First-principles data

Hf2V2O9 (Cmce), temperature: 300 by r²SCAN+U -> phonon thermal conductivity κph in the direction where it is highest, from the Boltzmann equation with r2SCAN+U at 300 K 3.75 W/(m·K), average lattice thermal conductivity of the isotopically pure crystal at 300 K (BTE, r2SCAN+U) 3.33 W/(m·K), r2SCAN+U BTE 4ph share of heat-carrying phonon scattering at T = 300 K 16.1 %, Λ50 (r2SCAN+U phonon BTE, 300 K) 19.3 nm, a-axis lattice thermal conductivity κ_lat at 300 K (r2SCAN+U, phonon BTE) 3.75 W/(m·K), b-axis κL at 300 K from the phonon BTE with r2SCAN+U 3.30 W/(m·K)
Cu3AuO2 (R-3m), temperature: 300 by r²SCAN+U -> phonon thermal conductivity κph in the direction where it is highest, from the Boltzmann equation with r2SCAN+U at 300 K 3.01 W/(m·K), average lattice thermal conductivity of the isotopically pure crystal at 300 K (BTE, r2SCAN+U) 2.71 W/(m·K), r2SCAN+U BTE 4ph share of heat-carrying phonon scattering at T = 300 K 27.2 %, Λ50 (r2SCAN+U phonon BTE, 300 K) 5.1 nm, a-axis lattice thermal conductivity κ_lat at 300 K (r2SCAN+U, phonon BTE) 3.01 W/(m·K), b-axis κL at 300 K from the phonon BTE with r2SCAN+U 3.01 W/(m·K)
Mo2O3(PO4)2 (Fmm2), temperature: 300 by r²SCAN+U -> phonon thermal conductivity κph in the direction where it is highest, from the Boltzmann equation with r2SCAN+U at 300 K 2.37 W/(m·K), average lattice thermal conductivity of the isotopically pure crystal at 300 K (BTE, r2SCAN+U) 1.56 W/(m·K), r2SCAN+U BTE 4ph share of heat-carrying phonon scattering at T = 300 K 32.2 %, Λ50 (r2SCAN+U phonon BTE, 300 K) 1.4 nm, a-axis lattice thermal conductivity κ_lat at 300 K (r2SCAN+U, phonon BTE) 1.24 W/(m·K), b-axis κL at 300 K from the phonon BTE with r2SCAN+U 2.37 W/(m·K)
SrCu2O2 (I4_1/amd), temperature: 300 by r²SCAN+U -> phonon thermal conductivity κph in the direction where it is highest, from the Boltzmann equation with r2SCAN+U at 300 K 3.02 W/(m·K), average lattice thermal conductivity of the isotopically pure crystal at 300 K (BTE, r2SCAN+U) 2.86 W/(m·K), r2SCAN+U BTE 4ph share of heat-carrying phonon scattering at T = 300 K 18.4 %, Λ50 (r2SCAN+U phonon BTE, 300 K) 10.7 nm, a-axis lattice thermal conductivity κ_lat at 300 K (r2SCAN+U, phonon BTE) 2.75 W/(m·K), b-axis κL at 300 K from the phonon BTE with r2SCAN+U 2.75 W/(m·K)
WMo3O6 (R3), temperature: 300 by r²SCAN+U (remark: without scattering by spins) -> phonon thermal conductivity κph in the direction where it is highest, from the Boltzmann equation with r2SCAN+U at 300 K 27.94 W/(m·K), average lattice thermal conductivity of the isotopically pure crystal at 300 K (BTE, r2SCAN+U) 19.15 W/(m·K), a-axis lattice thermal conductivity κ_lat at 300 K (r2SCAN+U, phonon BTE) 14.21 W/(m·K), b-axis κL at 300 K from the phonon BTE with r2SCAN+U 14.21 W/(m·K), phonon thermal conductivity in the c direction at 300 K from the BTE with r2SCAN+U force constants 27.94 W/(m·K)
delafossite CuAlO2 (R-3m), temperature: 300, grain: 20 by r²SCAN+U -> phonon thermal conductivity κph in the direction where it is highest, from the Boltzmann equation with r2SCAN+U at 300 K 69.67 W/(m·K), average lattice thermal conductivity of the isotopically pure crystal at 300 K (BTE, r2SCAN+U) 61.18 W/(m·K), r2SCAN+U BTE 4ph share of heat-carrying phonon scattering at T = 300 K 10.6 %, Λ50 (r2SCAN+U phonon BTE, 300 K) 69.2 nm, a-axis lattice thermal conductivity κ_lat at 300 K (r2SCAN+U, phonon BTE) 55.57 W/(m·K), b-axis κL at 300 K from the phonon BTE with r2SCAN+U 55.57 W/(m·K); vs measured: thermal conductivity 3.5 W/(m K) (delafossite, 298 K, bulk material)
SrPbCu4O4 (P-1), temperature: 300 by r²SCAN+U -> phonon thermal conductivity κph in the direction where it is highest, from the Boltzmann equation with r2SCAN+U at 300 K 1.22 W/(m·K), average lattice thermal conductivity of the isotopically pure crystal at 300 K (BTE, r2SCAN+U) 1.05 W/(m·K), r2SCAN+U BTE 4ph share of heat-carrying phonon scattering at T = 300 K 23.0 %, Λ50 (r2SCAN+U phonon BTE, 300 K) 5.7 nm, a-axis lattice thermal conductivity κ_lat at 300 K (r2SCAN+U, phonon BTE) 0.94 W/(m·K), b-axis κL at 300 K from the phonon BTE with r2SCAN+U 1.17 W/(m·K)
Zn3MoO4 (P4_2/mmc), temperature: 300 by r²SCAN+U (remark: without scattering by spins) -> phonon thermal conductivity κph in the direction where it is highest, from the Boltzmann equation with r2SCAN+U at 300 K 23.06 W/(m·K), average lattice thermal conductivity of the isotopically pure crystal at 300 K (BTE, r2SCAN+U) 23.86 W/(m·K), a-axis lattice thermal conductivity κ_lat at 300 K (r2SCAN+U, phonon BTE) 23.06 W/(m·K), b-axis κL at 300 K from the phonon BTE with r2SCAN+U 23.06 W/(m·K), phonon thermal conductivity in the c direction at 300 K from the BTE with r2SCAN+U force constants 19.25 W/(m·K)
NaMn2FeO6 (C2/m), temperature: 300 by r²SCAN+U (remark: without scattering by spins) -> phonon thermal conductivity κph in the direction where it is highest, from the Boltzmann equation with r2SCAN+U at 300 K 12.81 W/(m·K), average lattice thermal conductivity of the isotopically pure crystal at 300 K (BTE, r2SCAN+U) 9.01 W/(m·K), a-axis lattice thermal conductivity κ_lat at 300 K (r2SCAN+U, phonon BTE) 12.81 W/(m·K), b-axis κL at 300 K from the phonon BTE with r2SCAN+U 12.77 W/(m·K), phonon thermal conductivity in the c direction at 300 K from the BTE with r2SCAN+U force constants 2.38 W/(m·K)
BeWO4 (I41/amd), temperature: 300, grain: 20 by r²SCAN+U -> phonon thermal conductivity κph in the direction where it is highest, from the Boltzmann equation with r2SCAN+U at 300 K 24.24 W/(m·K), average lattice thermal conductivity of the isotopically pure crystal at 300 K (BTE, r2SCAN+U) 23.04 W/(m·K), r2SCAN+U BTE 4ph share of heat-carrying phonon scattering at T = 300 K 2.5 %, Λ50 (r2SCAN+U phonon BTE, 300 K) 89.9 nm, a-axis lattice thermal conductivity κ_lat at 300 K (r2SCAN+U, phonon BTE) 24.24 W/(m·K), b-axis κL at 300 K from the phonon BTE with r2SCAN+U 24.24 W/(m·K)
Cs3NiO2(O2) (P-1), temperature: 300 by r²SCAN+U (remark: without scattering by spins) -> phonon thermal conductivity κph in the direction where it is highest, from the Boltzmann equation with r2SCAN+U at 300 K 4.17 W/(m·K), average lattice thermal conductivity of the isotopically pure crystal at 300 K (BTE, r2SCAN+U) 1.97 W/(m·K), a-axis lattice thermal conductivity κ_lat at 300 K (r2SCAN+U, phonon BTE) 4.17 W/(m·K), b-axis κL at 300 K from the phonon BTE with r2SCAN+U 0.71 W/(m·K), phonon thermal conductivity in the c direction at 300 K from the BTE with r2SCAN+U force constants 0.69 W/(m·K)
KPb2Mg2V3O12 (I4_1/acd), temperature: 300 by r²SCAN+U -> phonon thermal conductivity κph in the direction where it is highest, from the Boltzmann equation with r2SCAN+U at 300 K 1.07 W/(m·K), average lattice thermal conductivity of the isotopically pure crystal at 300 K (BTE, r2SCAN+U) 1.05 W/(m·K), r2SCAN+U BTE 4ph share of heat-carrying phonon scattering at T = 300 K 19.8 %, Λ50 (r2SCAN+U phonon BTE, 300 K) 1.8 nm, a-axis lattice thermal conductivity κ_lat at 300 K (r2SCAN+U, phonon BTE) 1.07 W/(m·K), b-axis κL at 300 K from the phonon BTE with r2SCAN+U 1.07 W/(m·K)
MgFe2F6 (Pnnm), temperature: 300 by r²SCAN+U (remark: without scattering by spins) -> phonon thermal conductivity κph in the direction where it is highest, from the Boltzmann equation with r2SCAN+U at 300 K 7.03 W/(m·K), average lattice thermal conductivity of the isotopically pure crystal at 300 K (BTE, r2SCAN+U) 3.74 W/(m·K), a-axis lattice thermal conductivity κ_lat at 300 K (r2SCAN+U, phonon BTE) 1.41 W/(m·K), b-axis κL at 300 K from the phonon BTE with r2SCAN+U 2.72 W/(m·K), phonon thermal conductivity in the c direction at 300 K from the BTE with r2SCAN+U force constants 7.03 W/(m·K)
Ni2Ga2Ge2O9 (P-3c1), temperature: 300 by r²SCAN+U (remark: without scattering by spins) -> phonon thermal conductivity κph in the direction where it is highest, from the Boltzmann equation with r2SCAN+U at 300 K 15.43 W/(m·K), average lattice thermal conductivity of the isotopically pure crystal at 300 K (BTE, r2SCAN+U) 12.71 W/(m·K), a-axis lattice thermal conductivity κ_lat at 300 K (r2SCAN+U, phonon BTE) 10.94 W/(m·K), b-axis κL at 300 K from the phonon BTE with r2SCAN+U 10.94 W/(m·K), phonon thermal conductivity in the c direction at 300 K from the BTE with r2SCAN+U force constants 15.43 W/(m·K)
BiMn2O5 (Pbam), temperature: 300 by r²SCAN+U (remark: without scattering by spins) -> phonon thermal conductivity κph in the direction where it is highest, from the Boltzmann equation with r2SCAN+U at 300 K 5.90 W/(m·K), average lattice thermal conductivity of the isotopically pure crystal at 300 K (BTE, r2SCAN+U) 5.46 W/(m·K), a-axis lattice thermal conductivity κ_lat at 300 K (r2SCAN+U, phonon BTE) 4.56 W/(m·K), b-axis κL at 300 K from the phonon BTE with r2SCAN+U 5.90 W/(m·K), phonon thermal conductivity in the c direction at 300 K from the BTE with r2SCAN+U force constants 5.84 W/(m·K)
Cu4Mg3MoO8 (R-3m), temperature: 300, grain: 50 by r²SCAN+U -> phonon thermal conductivity κph in the direction where it is highest, from the Boltzmann equation with r2SCAN+U at 300 K 3.67 W/(m·K), average lattice thermal conductivity of the isotopically pure crystal at 300 K (BTE, r2SCAN+U) 3.23 W/(m·K), r2SCAN+U BTE 4ph share of heat-carrying phonon scattering at T = 300 K 20.7 %, Λ50 (r2SCAN+U phonon BTE, 300 K) 5.0 nm, a-axis lattice thermal conductivity κ_lat at 300 K (r2SCAN+U, phonon BTE) 2.93 W/(m·K), b-axis κL at 300 K from the phonon BTE with r2SCAN+U 2.93 W/(m·K)
CaNpO4 (Cmmm), temperature: 300 by r²SCAN+U (remark: without scattering by spins) -> phonon thermal conductivity κph in the direction where it is highest, from the Boltzmann equation with r2SCAN+U at 300 K 15.63 W/(m·K), average lattice thermal conductivity of the isotopically pure crystal at 300 K (BTE, r2SCAN+U) 9.68 W/(m·K), a-axis lattice thermal conductivity κ_lat at 300 K (r2SCAN+U, phonon BTE) 5.95 W/(m·K), b-axis κL at 300 K from the phonon BTE with r2SCAN+U 7.40 W/(m·K), phonon thermal conductivity in the c direction at 300 K from the BTE with r2SCAN+U force constants 15.63 W/(m·K)
Fe3O2F4 (P4_2/mnm), temperature: 300, grain: 50 by r²SCAN+U (remark: without scattering by spins) -> phonon thermal conductivity κph in the direction where it is highest, from the Boltzmann equation with r2SCAN+U at 300 K 9.23 W/(m·K), average lattice thermal conductivity of the isotopically pure crystal at 300 K (BTE, r2SCAN+U) 9.13 W/(m·K), a-axis lattice thermal conductivity κ_lat at 300 K (r2SCAN+U, phonon BTE) 9.23 W/(m·K), b-axis κL at 300 K from the phonon BTE with r2SCAN+U 9.23 W/(m·K), phonon thermal conductivity in the c direction at 300 K from the BTE with r2SCAN+U force constants 8.80 W/(m·K)
Mg6VO7 (R-3), temperature: 300, grain: 20 by r²SCAN+U (remark: without scattering by spins) -> phonon thermal conductivity κph in the direction where it is highest, from the Boltzmann equation with r2SCAN+U at 300 K 27.39 W/(m·K), average lattice thermal conductivity of the isotopically pure crystal at 300 K (BTE, r2SCAN+U) 28.89 W/(m·K), a-axis lattice thermal conductivity κ_lat at 300 K (r2SCAN+U, phonon BTE) 27.28 W/(m·K), b-axis κL at 300 K from the phonon BTE with r2SCAN+U 27.28 W/(m·K), phonon thermal conductivity in the c direction at 300 K from the BTE with r2SCAN+U force constants 27.39 W/(m·K)
LiTlFe4O8 (F-43m), temperature: 300, grain: 50 by r²SCAN+U (remark: without scattering by spins) -> phonon thermal conductivity κph in the direction where it is highest, from the Boltzmann equation with r2SCAN+U at 300 K 6.82 W/(m·K), average lattice thermal conductivity of the isotopically pure crystal at 300 K (BTE, r2SCAN+U) 6.85 W/(m·K), a-axis lattice thermal conductivity κ_lat at 300 K (r2SCAN+U, phonon BTE) 6.82 W/(m·K), b-axis κL at 300 K from the phonon BTE with r2SCAN+U 6.82 W/(m·K), phonon thermal conductivity in the c direction at 300 K from the BTE with r2SCAN+U force constants 6.82 W/(m·K)
Co2VO4 (P4_1), temperature: 300 by r²SCAN+U (remark: without scattering by spins) -> phonon thermal conductivity κph in the direction where it is highest, from the Boltzmann equation with r2SCAN+U at 300 K 11.43 W/(m·K), average lattice thermal conductivity of the isotopically pure crystal at 300 K (BTE, r2SCAN+U) 10.98 W/(m·K), a-axis lattice thermal conductivity κ_lat at 300 K (r2SCAN+U, phonon BTE) 10.75 W/(m·K), b-axis κL at 300 K from the phonon BTE with r2SCAN+U 10.75 W/(m·K), phonon thermal conductivity in the c direction at 300 K from the BTE with r2SCAN+U force constants 11.43 W/(m·K)
ZnNiO2 (P4/mmm), temperature: 300 by r²SCAN+U (remark: without scattering by spins) -> phonon thermal conductivity κph in the direction where it is highest, from the Boltzmann equation with r2SCAN+U at 300 K 20.43 W/(m·K), average lattice thermal conductivity of the isotopically pure crystal at 300 K (BTE, r2SCAN+U) 20.19 W/(m·K), a-axis lattice thermal conductivity κ_lat at 300 K (r2SCAN+U, phonon BTE) 20.43 W/(m·K), b-axis κL at 300 K from the phonon BTE with r2SCAN+U 20.43 W/(m·K), phonon thermal conductivity in the c direction at 300 K from the BTE with r2SCAN+U force constants 18.59 W/(m·K)
paramelaconite (Cu4O3), temperature: 300 by r²SCAN+U (remark: without scattering by spins) -> phonon thermal conductivity κph in the direction where it is highest, from the Boltzmann equation with r2SCAN+U at 300 K 16.17 W/(m·K), average lattice thermal conductivity of the isotopically pure crystal at 300 K (BTE, r2SCAN+U) 14.65 W/(m·K), a-axis lattice thermal conductivity κ_lat at 300 K (r2SCAN+U, phonon BTE) 16.17 W/(m·K), b-axis κL at 300 K from the phonon BTE with r2SCAN+U 16.17 W/(m·K), phonon thermal conductivity in the c direction at 300 K from the BTE with r2SCAN+U force constants 10.30 W/(m·K)
AlCr(BO3)2 (R-3), temperature: 300, grain: 20 by r²SCAN+U (remark: without scattering by spins) -> phonon thermal conductivity κph in the direction where it is highest, from the Boltzmann equation with r2SCAN+U at 300 K 43.48 W/(m·K), average lattice thermal conductivity of the isotopically pure crystal at 300 K (BTE, r2SCAN+U) 42.25 W/(m·K), a-axis lattice thermal conductivity κ_lat at 300 K (r2SCAN+U, phonon BTE) 43.48 W/(m·K), b-axis κL at 300 K from the phonon BTE with r2SCAN+U 43.48 W/(m·K), phonon thermal conductivity in the c direction at 300 K from the BTE with r2SCAN+U force constants 37.55 W/(m·K)